First-principles data

ordered Sc₀.₅Al₀.₅N (space group P3m1) by hybrid DFT (HSE06) -> calculated E_g (direct) 4.52 eV